DFT results

We ran ωB97M-V/SMD//B3LYP-D4 on aqueous Si-N scission with F⁻ as the etching species (Si(NH2)3-N(CH3)SiH3 cluster for SiCN) (extra explicit waters: 3, etchant: 1 M, mechanism: associative) (remark: this method missed its lab check) and found that its Gibbs energy ΔG of the post-reactive complex relative to the reactants at infinite separation (25 °C) is 8.9 kJ/mol.
We ran r2SCAN-D4/SMD//B3LYP-D4 on the aqueous cleavage of the Si-O bond of Si(OH)2F-OSi(OH)3 (a cluster model of SiO2) by HF (3 further explicit waters, etchant at 1 mol/L, associative path) (remark: this method missed its lab check) and found that its Gibbs energy ΔG of the post-reactive complex relative to the reactants at infinite separation (25 °C) is 7.3 kJ/mol.
We ran ωB97M-V/SMD//B3LYP-D4 on HF-mediated B–F bond scission of [B(OH)3-F]⁻ by water in aqueous medium (microsolvated by 3 additional H2O, c(etchant) = 1 mol/L, dissociative path) (remark: this method missed its lab check) and found that its Gibbs energy ΔG of the post-reactive complex relative to the reactants at infinite separation (25 °C) is 28.9 kJ/mol.
We ran r2SCAN-D4/SMD//B3LYP-D4 on the aqueous cleavage of the Si-O bond of SiF3-OSO2OH (a cluster model of SiO2 in sulfuric acid) by H3PO4 (3 further explicit waters, etchant at 1 mol/L, associative path) (remark: this method missed its lab check) and found that its Gibbs energy ΔG of the post-reactive complex relative to the reactants at infinite separation (25 °C) is -53.8 kJ/mol.
We ran ωB97M-V/SMD//B3LYP-D4 on aqueous Ge-Si scission with F⁻ as the etching species (Ge(SiH3)(OH)2-SiH3 cluster for SiGe) (1 further explicit water, etchant at 1 mol/L, associative path) (remark: this method missed its lab check; with so few waters the separated reactants lie too high, so the etchant seems too reactive) and found that its Gibbs energy ΔG of the post-reactive complex relative to the reactants at infinite separation (25 °C) is -7.5 kJ/mol.
We ran r2SCAN-D4/SMD//B3LYP-D4 on the cleavage of the Si–N bond of the silicon nitride cluster model Si(NHSiH3)F2-NHSiH3 by H3PO4 in aqueous solution (extra explicit waters: 3, etchant: 1 M, mechanism: associative) (remark: this method missed its lab check) and found that its Gibbs energy ΔG of the post-reactive complex relative to the reactants at infinite separation (25 °C) is -42.9 kJ/mol.
When the SiF-NH + OH⁻ reaction (aq, Si–N cleavage, corner site of the Si4(NH)6 cage model of silicon nitride, other corners bearing H) (extra explicit waters: 3, etchant: 1 M, mechanism: associative) is calculated with LC-ωPBE-D3(BJ)/SMD//B3LYP-D4 (remark: this method missed its lab check), the Gibbs energy ΔG of the post-reactive complex relative to the reactants at infinite separation (25 °C) is -106.8 kJ/mol.
We ran ωB97M-V/SMD//B3LYP-D4 on the aqueous cleavage of the Si-O bond of Si(OH)2F-OSiH3 (a cluster model of SiO2) by water (helped by NH4⁺) (extra explicit waters: 3, etchant: 1 M, mechanism: associative) (remark: this method missed its lab check) and found that its Gibbs energy ΔG of the post-reactive complex relative to the reactants at infinite separation (25 °C) is 34.7 kJ/mol.
When the aqueous cleavage of the Ge-O bond of Ge(GeH3)3-OH (a cluster model of germanium) by HF2⁻ (extra explicit waters: 3, etchant: 1 M, mechanism: associative) is calculated with LC-ωPBE-D3(BJ)/SMD//B3LYP-D4 (remark: this method missed its lab check), the Gibbs energy ΔG of the post-reactive complex relative to the reactants at infinite separation (25 °C) is 12.8 kJ/mol.
When hydrolytic Si–O cleavage facilitated by aqueous H2PO4⁻ in a Si(OSiH3)2(OH)-OSiH3 cluster representing SiO2 (extra explicit waters: 3, etchant: 1 M, mechanism: associative) is calculated with PBE0-D3(BJ)/SMD//B3LYP-D4 (remark: this method missed its lab check), the Gibbs energy ΔG of the post-reactive complex relative to the reactants at infinite separation (25 °C) is 20.5 kJ/mol.
We ran LC-ωPBE-D3(BJ)/SMD//B3LYP-D4 on the aqueous cleavage of the Si-N bond of Si(NH2)(OH)2-NHSiH3 (a cluster model of silicon nitride) by HF (3 further explicit waters, etchant at 1 mol/L, associative path) (remark: this method missed its lab check) and found that its Gibbs energy ΔG of the post-reactive complex relative to the reactants at infinite separation (25 °C) is -71.5 kJ/mol.
We ran PBE0-D3(BJ)/SMD//B3LYP-D4 on hydrolytic Si–O cleavage facilitated by aqueous H2PO4⁻ in a Si(OH)2F-OSi(OH)3 cluster representing SiO2 (extra explicit waters: 3, etchant: 1 M, mechanism: associative) (remark: this method missed its lab check) and found that its Gibbs energy ΔG of the post-reactive complex relative to the reactants at infinite separation (25 °C) is -12.9 kJ/mol.